- silicon (Si), vanadium on a lattice site: r²SCAN (remark: this charge state isn't settled; may be far off, from a poor partition) Bader charge on V for defect charge state q = 0 0.90 e